First-principles data

compound & symmetry & system & functional & remark & result \\
\hline
amorphous HfO$_{2}$ with 6.7 OH/nm² & - & band of the Hf-O stretch of OH bonded to Hf and Mo (mixed with the skeletal bend at Mo bonded to Cl and four O; Hf-O stretch of O bonded to Hf and Mo; one mode per cell) at the reacting site after the step O-H* + MoO2Cl2 → O-MoO2Cl* + HCl, lateral cell size 1.2 nm² & rev-vdW-DF2 & one small patch, and a learned potential made the glass; the product may have lower forms & average bond length for the stretching mode 2.251 angstrom \\
Mo(CH$_{2}$CHCHCH$_{2}$)$_{3}$* → Mo(CH$_{2}$CHCHCH$_{2}$)$_{2}$* + CH$_{2}$CHCHCH$_{2}$* on Mo(110) & - & - & optB88-vdW//rev-vdW-DF2 & this method puts whole depositions too far uphill & reaction energy E$_{rxn}$, non-interacting separate adsorbates -0.54 eV \\
amorphous InZnO_x (In/Zn = 1/2) & - & Zn atom (bonded to 4 O; to 5 O without the defect; 2.33 Å from the defect) at an O vacancy holding one H (charge +1; as H on metal; the missing O was bonded to 2 In and 2 Zn; nearest metals Zn at 1.9 Å, In at 2.0 Å, Zn at 2.3 Å, In at 2.4 Å and Zn at 3.3 Å) & r²SCAN & not checked against measurements; a learned potential made the glass; without the cell's charged background, about 0.2 eV higher per unit of positive charge; with the core hole its sign may differ & ΔE$_{B}$(Zn 1s, initial state) with respect to the pristine-film Zn average 0.10 eV; ΔE$_{B}$(Zn 1s, initial state) with respect to the same site in the defect-free cell 0.23 eV \\
CO adsorbed on Si-terminated Mo3Si(110) precovered with 3.0 CO per nm² & - & simulation cell of 1.35 nm² in the surface plane & r²SCAN+rVV10//rev-vdW-DF2 & the same calculation in rev-vdW-DF2 missed its lab check on clean surfaces & adsorption energy (negative values indicate binding) -1.70 eV; adsorption energy difference from the bare surface (positive if weaker) 0.02 eV \\
MgZnSe2 & P-4m2 & Hf on Mg's site, an ordered alloy & HSE06 & spin-orbit coupling matters here, and is left out; less sure for a partly filled d or f shell; the host's gap may be too narrow & double donor level (+/2+) above E$_{v}$ 1.94 eV; double donor level (+/2+) below E$_{c}$ 1.00 eV; donor level (0/+) above E$_{v}$ 2.84 eV; donor level (0/+) below E$_{c}$ 0.10 eV \\
C on Ga's site with added H near the interface of Al2O3 on GaN(0001) & - & in the GaN, 3.3 Å away from interface 1 with Al$_{2}$O$_{3}$, gallium face (0001) & HISS & one site in one model; a metastable level in HSE06; the passivant doesn't stay bonded at the defect; the same calculation in HSE06 missed its lab check & thermodynamic charge-state transition energy (+2/+1) from the valence band top of GaN 2.69 eV; thermodynamic charge-state transition energy (+1/0) from the valence band top of GaN 2.63 eV \\
(101)-oriented alpha-cristobalite SiO$_{2}$ with 4.9 Q3 Si-OH surface sites per nm² & - & band of the Si-O stretch of O bonded to Ru and Si (one mode per cell) at the reacting site after the step O-Ru(C5H5)* + H2O + H2O → O-Ru(OH)* + CpH + H2O (earlier: RuCp2 binds at O-H and loses Cp as CpH), lateral cell size 1.6 nm² & PBEsol & not checked against measurements; the product may have lower forms & infrared intensity per cell for polarization perpendicular to the surface 210 km/mol \\
ZrSi$_{2}$ & Cmcm, no. 63 & Co diffusion by exchange with a vacancy, on Si's site, paired with a Si vacancy, axes c < a < b & RPBE on r²SCAN geometries & not checked against measurements; activation energies built on it missed their lab check & activation energy for migration in the [001] direction 1.96 eV; upper bound on the migration barrier within the (010) plane 2.15 eV; upper limit on the migration energy for diffusion in all three dimensions 2.26 eV; highest transition-state energy among the impurity hops, referenced to the ground-state impurity–vacancy complex 1.96 eV \\
reaction 5 TiI4(g) + 29/3 SiH3CH3(g) → Ti5Si3(s) + 20/3 SiI3CH3(g) + 13 H2(g) + 3 CH4(g) & - & - & rev-vdW-DF2 & this method missed its lab check, putting depositions too far uphill & ΔE$_{elec}$ of reaction 0.23 eV; reaction free energy at 200 °C with each gas at 1 bar -3.29 eV; reaction free energy at 300 °C with each gas at 1 bar -3.95 eV; reaction free energy at 400 °C with each gas at 1 bar -4.66 eV \\
w-AlN & - & (Ga$_{\mathrm{Al}}$–O$_{\mathrm{N}}$) defect complex, charge 0, spin 1/2, about Cs symmetry, nucleus: N with 3 Al at 1.86 to 1.88 Å and 1 Ga at 1.97 Å, 1.97 Å from the atom with the most spin & DD-PBE0 on HSE06 geometries & this charge is never the stable one & isotropic ¹⁴N hfcc 40.3 MHz; nitrogen-14 anisotropic hyperfine parameter (A∥ − a)/2 4.37 MHz; C$_{Q}$(¹⁴N) 0.93 MHz; site spin magnetisation (Voronoi-cell integration) 0.098 electrons \\
freestanding Hf$_{0.5}$Zr$_{0.5}$O$_{2}$ membrane with (101) faces and 6 cation layers, derived from the tetragonal P42/nmc polymorph & - & hkl for a, b, c = 3.6, 3.6, 5.2 Å, Hf and Zr on alternating planes, no adsorbates, 2 Sc_Hf and 1 V_O in each 45 Å² surface cell, dopants in cation layer 1 & r²SCAN+rVV10 & not checked against measurements; the doped film is only metastable & ⟨ECoN⟩ of Sc 5.45; mean Sc–ligand bond length 2.138 angstrom; average Bader charge on the scandium atoms 2.12 e; minimum distance between scandium atoms 3.42 angstrom; closest Sc-to-O-vacancy distance 2.20 angstrom; avg. bond-vector change (far from dopants) 0.01 angstrom \\
reaction Rh(MeCp)(chd)* + O* → Rh(cyclo[C(CH2)CHCHCHCH])(chd)* + OH* on Rh(111) precovered with 7.6 O per nm² & - & 1.57 nm² cell, chd: 1,3-cyclohexadiene & optB88-vdW//rev-vdW-DF2 & the same calculation in rev-vdW-DF2 missed its lab check on clean surfaces' barriers; the layer has a lower arrangement that the search missed; the layer rearranges into a higher form than its reference, and a lower one may exist; the search may have missed a lower arrangement of the layer; it binds differently on the clean surface; the clean surface's cell may differ in width & ΔE$_{TS}$ relative to the clean surface (gas-phase reference for both) 0.80 eV \\